DFT results

interstitial H near the interface of amorphous Al2O3 on ZnO(11-20), 0.8 Å deep on the ZnO side of interface 1, q = +1 bonds to 1 O, q = -1 bonds to 2 Zn by DFT-HSE06 (remark: one site in one model; a metastable level; this method missed its lab check) → 0/-1 CTL relative to the ZnO VBM 1.37 eV, (0/-1) charge transition level below the CBM of ZnO 1.15 eV, ε(0/-1) − E_VBM, a-Al2O3 1.10 eV, depth of the (0/-1) defect level below the conduction band edge of amorphous Al2O3 4.34 eV